Q: What does r²SCAN+U+rVV10 give for tetragonal Cl6 Mo1 Tl2 in No. 139?
A: The mean atomic volume is 26.0 Å³/atom.

Q: What does DFT-HSE06 give for electrons in the conduction band of tetragonal neodymium orthovanadate?
A: The Seebeck coefficient α for a doping density of 1e+18/cm³ at 900 K is -644 uV/K, the Seebeck coefficient α for a doping density of 1e+19/cm³ at 900 K is -446 uV/K, the Seebeck coefficient α for a doping density of 1e+20/cm³ at 900 K is -253 uV/K and the Seebeck coefficient α for a doping density of 1e+21/cm³ at 900 K is -92 uV/K.

Task: estimate the PBEsol with spin–orbit coupling result for YPdSn in P-62m.
Answer: temperature coefficient of resistivity at 300 K 0.35 % per K, resistivity ρ at T = 77 K 6.2 micro-ohm cm, electrical resistivity ρ at 300 K of a 8 nm wire oriented along the most favourable of the three axes 33 micro-ohm cm, electronic mean free path λ at T = 300 K weighted by contribution to the current 9.3 nm, τ_Drude (300 K) 18 fs and electronic thermal conductivity LσT at 300 K (Wiedemann–Franz) 23 W m-1 K-1

Q: What does r²SCAN+U and HSE06 give for triclinic Cr3 O24 P6 W1 in No. 1?
A: The ω_LO,max is 1251 cm^-1.

Q: What does DFT-r2SCAN give for O 1s core-level photoemission in ceria (ceric oxide) in No. 225 (reference: IrO2, in space group 136)?
A: The core-level-to-VBM binding energy difference is 526.99 eV, the XPS binding energy shift is -3.01 eV, the ΔBE (initial-state contribution) is -3.66 eV and the screening contribution to the core-level shift is 0.64 eV.

Task: estimate the DFT-r2SCAN result for cubic As1 Rh1 Zr1 in No. 216.
Answer: mass-specific isochoric heat capacity at 298 K 0.261 J g⁻¹ K⁻¹

Q: What does DFT-r2SCAN give for rhombohedral Ca1 N2 Sn1 in No. 166 (at T = 600 K)?
A: The lattice contribution to the thermal conductivity parallel to a is 8.5 W m-1 K-1, the κ_L along b is 8.5 W m-1 K-1 and the lattice thermal conductivity κ_l in the c direction is 5.8 W m-1 K-1.

Task: estimate the DFT-r2SCAN result for monoclinic Ir1 P1 Te1 in No. 14 (at T = 600 K).
Answer: third- to second-order force ratio F_3/F_2 in percent at classical thermal displacements 15, percentage of the inverse lifetime of heat-carrying phonons due to four-phonon collisions 11 and coherence contribution to lattice thermal conductivity in percent 1